First-principles data

With r2SCAN-D4//ωB97X-D3(BJ), we obtain for the EI fragmentation SiH2(OH) + e⁻ → [OH]⁺ + SiH2 + 2e⁻ (gas phase) (remark: not checked against measurements) a thermodynamic threshold energy at 0 K of 17.47 eV. With RPBE//r2SCAN+rVV10, we obtain for the reaction O(surface) + Cl2(g) → 2 Cl(surface) + 1/2 O2(g) on initially bare rutile SnO2(110), after replacing 0.8 O per nm² by 2 Cl each (1.29 nm² cell) (remark: not checked against measurements; sensitive to the slab's thickness) a mean reaction energy between zero coverage and this coverage of -0.81 eV. Calculations on the elementary step N(CH3)2* + N2H4* → HN(CH3)2* + NH2NH* on N/Ti-terminated TiN(100) with harmonic transition-state theory on RPBE//rev-vdW-DF2 (remark: a lower minimum than the products' lies just after the saddle) yield a log10 of the site-normalized backward rate constant in s⁻¹ at unit coverages, 300 °C of 11.2. With r2SCAN+rVV10, we obtain for P21/c ZrO2 co-doped with 3.12% Sc on the cation sublattice and 1.56% Cl on the anion sublattice (zero stress, one Zr31ScO63Cl special quasirandom structure (SQS)) (remark: not checked against measurements) a Hill bulk modulus, BH of 169 GPa and a shear modulus G (VRH) of 95 GPa.